{"compound": "InAu2Sb", "space_group": "R-3m", "method": "GGA-PBEsol", "bulk modulus B [GPa]": 86}
{"compound": "Sr3InO", "space_group": "Pm-3m", "method": "GGA-PBEsol", "bulk modulus B [GPa]": 42}